Computed values

PET-MAD-S 1.6 (machine-learned potential) predicts that In<sub>2</sub>GaBi<sub>3</sub> (space group Imm2) (remark: without LO-TO splitting) has a highest-frequency Γ mode without LO–TO splitting of 174 cm⁻¹.
PET-OMat-S+D3(BJ) (machine-learned potential) predicts that In<sub>8</sub>Te<sub>3</sub>Se<sub>3</sub>S<sub>2</sub> (space group P3m1) (+2.4% strain applied along the [1-100] axis) has an energy difference ΔE with respect to the unstrained lattice of 2.589 meV per atom and a longitudinal stress in uniaxial tension (+) or compression (−) of 1.123 GPa.
MACE-MPA-0 (machine-learned potential) predicts that Mo<sub>3</sub>Fe<sub>3</sub>N (space group Fd-3m) (-3% strain applied along the [110] axis) (remark: not the ground state) has a volume per atom of 11.9 Å³ per atom.
DFT-PBE predicts that Au<sub>4</sub>C<sub>3</sub> (space group R-3m) has a heat of formation of 1.64 eV/atom.